Computed values

BiMgTi(PO4)3 (#161) by r²SCAN -> band gap pressure coefficient 38.7 meV/GPa, theoretical volume deformation potential of the band gap a_V -3.93 eV, theoretical change in the smallest direct energy gap per unit volumetric strain -3.93 eV, hydrostatic bulk modulus 101 GPa
NbNiIn (#216) by r²SCAN -> band gap pressure coefficient -2.3 meV/GPa, theoretical volume deformation potential of the band gap a_V 0.34 eV, theoretical change in the smallest direct energy gap per unit volumetric strain 0.34 eV, hydrostatic bulk modulus 149 GPa
Ca2Al3O5(OH)3 (Cmce) by r²SCAN -> band gap pressure coefficient 46.4 meV/GPa, theoretical volume deformation potential of the band gap a_V -4.33 eV, theoretical change in the smallest direct energy gap per unit volumetric strain -4.62 eV, hydrostatic bulk modulus 93.3 GPa
SmCrS3 (#62) by r²SCAN (remark: 4f levels left out; 4f moments left out) -> band gap pressure coefficient -5.8 meV/GPa, theoretical volume deformation potential of the band gap a_V 0.55 eV, theoretical change in the smallest direct energy gap per unit volumetric strain 0.55 eV, d(log moment)/d(log volume) 0.31, hydrostatic bulk modulus 94.7 GPa